## IrRhCoAl₃ [Pmm2], neutral vacant Ir site (next to 8 Al, 2 Co and 4 Ir), 48-atom cell
r2SCAN results
D(E) averaged from about 0.4 eV below to about 0.4 eV above E_F: 0.257 states/eV per atom
spin polarisation of the electronic states near the Fermi level: 21.69 %
largest on-site spin moment: 0.862 Bohr magnetons

## Heusler UNi₂In, (110) surface, 4.5 Å film
LDA+SOC results
remark: doubtful: the run may have ended in a false, metastable or unconverged electronic or spin state
electron work function: 3.4 eV

## Fe [Fm-3m], (111) surface, 5.9 Å film
rMS-RPBEl results
remark: doubtful
largest on-site spin moment: 2.834 Bohr magnetons

## Pb₃CdS₂Se₂ [R3̄m], (101̄0) surface, 3.6 Å film
r²SCAN+rVV10 results
specific surface energy: 0.5 J/m2

## CaAl2Si2-type BaMg₂As₂ [P3̄m1], (112̄0) surface, 8.9 Å film
PBEsol results
VBM depth below vacuum: 4.1 eV

## Zr6RhAl2 [P-62m], Hg substituting for Al, 1 in 6
PBEsol results
D(E) averaged from about 0.4 eV below to about 0.4 eV above E_F: 1.040 states/eV per atom

## In₂AuCoSb₂ [R3̄m]
PET-OMat-S (machine-learned potential) results
elastic stiffness c44: 20.51 GPa
VRH Poisson's ratio: 0.376
polycrystalline longitudinal sound velocity: 3.517 km/s
polycrystalline transverse sound velocity: 1.568 km/s
θ_D from elastic constants: 185.4 K

## AgSn5 [Fmmm], neutral Ag vacancy, 24-atom cell, Ag-rich
r2SCAN results
remark: doubtful: it relaxed to a cell whose proportions differ from the given one's by over 8%
energy of formation: 0.0 eV

## TlSe-type InGaTe2 [I4/mcm], Ni substituting for Ga, 1 in 8
PBEsol+DMFT results
long-time d-shell moment in the paramagnet (maximum over sites): 0.787 Bohr magnetons
largest instantaneous d-electron local moment: 1.038 Bohr magnetons

## SnZnCrSe₄ [Imma], Ge-on-Sn substitution, 1 in 4
PBEsol+DMFT results
long-time d-shell moment in the paramagnet (maximum over sites): 3.474 Bohr magnetons
largest instantaneous d-electron local moment: 3.668 Bohr magnetons

## Ga2Al4AsSb5 [P3m1], Pb substituting for Al (site 2 of 4), 1 in 16
PBEsol+D3(BJ) results
remark: doubtful: it includes the strain energy of another functional's geometry
energy of substitution: 1.3 eV

## Ti3TaNb, (110) film, about 10 Å thick (on the ordered crystal's own axes)
BEEF-vdW results
electron work function: 3.8 eV

## AuCu3-type YTl3 [Pm-3m], (111) surface, 8.1 Å film
r2SCAN results
specific surface energy: 0.6 J/m2

## Cs₂PdSb₂ [C2/c], Au-on-Pd substitution, 1 in 6
LDA results
remark: doubtful
net μ_spin per cell: 0.001 Bohr magnetons
largest on-site spin moment: 0.000 Bohr magnetons

## SrZnBiH [P3m1], (112̄0) surface, 9.0 Å film
r²SCAN+D4 results
E_vac − E_CBM: 2.8 eV

## RuIr₄ [R3̄m]
PBEsol results
volume: 14 Å3/atom